Simulation summary

Task: estimate the r2SCAN result for Ga2O3 (C2/m, #12) (beta gallium oxide type, a longest, b shortest, beta = 104 deg, stretched along [010] with all other strains free to relax) (remark: past the first instability in r2SCAN).
Answer: shortest interatomic distance d(Ga–O) at the highest stress for pairs that were neighbours before straining 1.84 Å and maximum Ga–O bond length at peak stress (bonds as defined in the unstrained crystal) 2.42 Å

Task: estimate the PBE0-D3(BJ) result for gaseous Ga(thd)3 (thd: 2,2,6,6-tetramethyl-3,5-heptanedionato).
Answer: min. d(Ga-O) (central atom–ligand) 1.940 Å, r_max(Ga–O), central atom to ligand 1.965 Å, intrinsic atomic orbital (IAO) charge of the central Ga atom 1.17 e and QTAIM charge on the central Ga 2.09 e

Task: estimate the ωB97X-D3(BJ) result for gaseous Ga(OEt)3⁺ (doublet, cation of: triethoxogallium).
Answer: center-to-ligand d_min(Ga–O) 1.728 Å, longest Ga–O distance from the central atom to a ligand 1.964 Å, smallest angle between two Ga–O bonds at the same Ga atom 98 ° and maximum O-Ga-O angle 157 °